Computed values

formula & space group & system & method & result \\
\hline
hexagonal LuKO$_2$ & P6$_3$/mmc, #194 & constrained to the KYO$_2$ lattice & DFT-PBEsol & lowest optical phonon at the zone centre (negative if imaginary) 37.60 cm⁻¹; mean electronic relative permittivity 3.724; long-wavelength refractive index (mean over directions) 1.930; birefringence (extraordinary less ordinary index) -0.169 \\
Sr2MgAg & P4mm & - & DFT-PBEsol & lowest optical phonon at the zone centre (negative if imaginary) 61.44 cm⁻¹ \\
CdSiF6 & R-3 & +2% biaxial strain in the (10-10) plane & DFT-r2SCAN & lowest optical phonon at the zone centre (negative if imaginary) 115.1 cm⁻¹ \\
rhombohedral In$_2$LaNaCl$_6$ & R3, #146 & - & DFT-r2SCAN & lowest optical phonon at the zone centre (negative if imaginary) 30.72 cm⁻¹; mean electronic relative permittivity 3.260; long-wavelength refractive index (mean over directions) 1.806; birefringence (extraordinary less ordinary index) -0.013 \\
monoclinic HgAu$_2$SiS$_3$Te & Cm, #8 & +0.75% isotropic strain within the (001) plane & DFT-PBEsol & lowest optical phonon at the zone centre (negative if imaginary) 10.38 cm⁻¹ \\
orthorhombic ZnNi$_2$CaSr & Imm2, #44 & - & PET-OMat-S (machine-learned potential) & lowest optical phonon at the zone centre (negative if imaginary) 78.88 cm⁻¹ \\
trigonal PbRaSeO$_6$ & P312, #149 & constrained to the RaPbTeO$_6$ lattice & DFT-r2SCAN & lowest optical phonon at the zone centre (negative if imaginary) 65.89 cm⁻¹; mean electronic relative permittivity 4.012; long-wavelength refractive index (mean over directions) 2.003 \\
CsCdBiBr6 & P312 & - & DFT-r2SCAN & lowest optical phonon at the zone centre (negative if imaginary) 24.80 cm⁻¹; mean electronic relative permittivity 3.194; long-wavelength refractive index (mean over directions) 1.787; birefringence (extraordinary less ordinary index) -0.190 \\